DFT results

Formula  Symmetry  Case  Method  Remark  Result
La₂AlGaO₆  P2₁/c  -  mBEEF  doubtful  harmonic average of the effective mass of holes over crystal directions 1.565 m_0
Cd₃ZnS₃Te  P3m1  Ga_Zn, on 1 of 4 sublattice sites  HSEsol  -  calculated energy separation between the highest filled and lowest empty states 0.000 eV